Calculated properties

r2SCAN run on H at an interstitial site in amorphous InGaZnO4 formed by cooling at 270 K/ps, charge +1, as a hydroxyl whose O is bonded to In at 2.15 Å, In at 2.19 Å, with the next O 2.5 Å from H (remark: a learned potential made the glass; this method's wavenumbers just missed their lab check) finished: harmonic O-H stretching frequency = 3667 cm-1, O-H bond length = 0.972 Å, net Bader charge of H = 0.59 e
r2SCAN run on H interstitial in amorphous Ga-Zn-O (Ga:Zn = 1:1), charge +1, as a hydroxyl whose O is bonded to Ga at 1.90 Å, Zn at 2.02 Å, with the next O 1.85 Å from H (remark: a learned potential made the glass; this method's wavenumbers just missed their lab check) finished: harmonic O-H stretching frequency = 3569 cm-1, O-H bond length = 0.973 Å, net Bader charge of H = 0.60 e